Simulation summary

| Compound | Space group | experiment | Method | Theoretical bandgap [eV] |
|---|---|---|---|---|
| InAl3Sb4 | Pmn21 | - | DD-r²SCANH with spin-orbit coupling | 1.30 |
| KCa2Y2ZrSb2Te2Br | P4/nmm | - | DFT (LDA) | 0.00 |
| Ta3NbGeC3S | C2/m | - | DFT-r2SCAN | 0.00 |
| silver tantalum fluoride (AgTaF8) | Cmcm | - | DFT-HSE06 | 2.76 |
| zinc-blende gallium arsenide | F-43m | band gap 1.43 eV (sphalerite, at Γ) | r²SCANh | 1.49 |
| Hf6Zr2Si7S3 | Cmcm | - | DFT-r2SCAN | 0.00 |
| cesium aluminum telluride (CsAlTe2) | C2/m | - | DFT-HSE06 | 2.58 |
| PbSc2O4 | Pnma | - | DFT-HSE06 | 3.56 |
| Ba3In8Al6Si6O35F2 | C2 | - | DFT-HSE06 | 3.60 |
| lead titanium oxide (PbTi2O6) | P-31m | - | r²SCAN+rVV10 | 1.52 |
| AgAlI3Br | Pnma | - | DFT-HSE06 | 3.82 |
| PbAs2O6 | P-31m | - | DFT-HSE06 | 4.03 |